DFT results

| formula | symmetry | case | functional | defect formation energy [eV] |
|---|---|---|---|---|
| trigonal InAlSb2 | P3m1 | neutral Al antisite on the Sb site (Al_Sb) (site 6 of 6), 36 atoms per supercell, pure elements as reference | MACE-MPA-0 (machine-learned potential) | 1.47 |